Computed values

bare (110)-oriented tungsten surface, Si atom (in SiH; bonded to H, and to 3 W of the surface) of reacted SiH4 (split into SiH3 (on W) and H (on W)), coverage = 0.88/nm2 / PBEsol ΔSCF on r2SCAN+rVV10 geometries (remark: its lab check passed, but had no case like this; other products may be lower) / Si 2p3/2 core-level binding energy (CLBE, Fermi-level reference, aligned to one measured peak) 99.83 eV
S-loss channel forming PtS⁻ in DEA to gaseous PtS2 / r2SCAN-D4//ωB97X-D3(BJ) (remark: not checked against measurements) / 0 K thermochemical threshold energy 1.74 eV
the reaction chain-C6* → CCCC* + C2* on Si-terminated IrSi(011) (axes b < a < c), chain-C6: a chain of bare carbon atoms / rev-vdW-DF2 (remark: this method missed its lab check) / forward activation barrier from the adsorbed reactant 1.72 eV
clean a-InGaZnO4 slab, surface Zn atom (bonded to 3 O, and to C of the adsorbate; 1.0 Å below the adsorbate-free surface's top heavy atom) beside intact adsorbed AlEt3, coverage = 0.86/nm2 / HSE06 ΔSCF on r2SCAN+rVV10 geometries (remark: its lab check passed, but had no case like this; one small patch, and a learned potential made the glass; at best metastable, as a reacted form is lower) / XPS chemical shift of Zn 2p3/2 from the substrate component 0.64 eV